Simulation summary

| crystal | space group | method | result | experiment |
|---|---|---|---|---|
| GaTiSbO6 | Pbcn | r2SCAN+rVV10 | mass density 5.94 g/cm^3; ΔE vs. competing phases 10 meV/atom; atomisation energy per atom 5.46 eV per atom | - |
| titanium tantalum nitride (TiTaN2) | R-3m | DFT (r2SCAN) | mass density 10.58 g/cm^3; ΔE vs. competing phases 157 meV/atom; atomisation energy per atom 7.05 eV per atom; DOS at E_F 0.41 per eV per atom | - |
| Ti5W3In2 | P4/mmm | DFT (r2SCAN) | mass density 9.86 g/cm^3; ΔE vs. competing phases 21 meV/atom; atomisation energy per atom 5.38 eV per atom; DOS at E_F 0.59 per eV per atom | - |
| Ta | P6/mmm | DFT (r2SCAN) | mass density 16.11 g/cm^3; atomisation energy per atom 7.84 eV per atom; DOS at E_F 0.858 per eV per atom | Ta (Im-3m): density = 16.6 g/cm³ (bulk), cohesive energy = 186.8 kcal/mol, or 8.1 eV per atom (298 K) |
| molybdenum triselenide | P212121 | r2SCAN+rVV10 | mass density 5.81 g/cm^3; ΔE vs. competing phases 22 meV/atom; atomisation energy per atom 4.07 eV per atom | - |
| CuFeO(OH)2F | P1 | r2SCAN+U+rVV10 | mass density 4.60 g/cm^3; ΔE vs. competing phases 23 meV/atom | - |
| copper palladium aluminum selenide (Cu6PdAl7Se14) | P-4m2 | DFT (PBEsol) | mass density 4.93 g/cm^3; ΔE vs. competing phases 41 meV/atom; DOS at E_F 0.12 per eV per atom | - |
| Ag3VO4 | R3c | DFT (r2SCAN) | mass density 6.36 g/cm^3; ΔE vs. competing phases 31 meV/atom; atomisation energy per atom 4.31 eV per atom | - |
| SnS3 | P3121 | r2SCAN+rVV10 | mass density 2.58 g/cm^3; ΔE vs. competing phases 218 meV/atom; atomisation energy per atom 3.35 eV per atom | - |
| intermetallic Zr2Ni6Al5 | Pm-3 | revTPSS | mass density 6.41 g/cm^3; DOS at E_F 0.49 per eV per atom | - |
| Al(NO3)2F | R-3 | r2SCAN+rVV10 | mass density 2.43 g/cm^3; ΔE vs. competing phases 43 meV/atom; atomisation energy per atom 4.32 eV per atom | - |
| TaO2(NO3) | Pnma | r2SCAN+rVV10 | mass density 4.74 g/cm^3; ΔE vs. competing phases 25 meV/atom; atomisation energy per atom 5.56 eV per atom | - |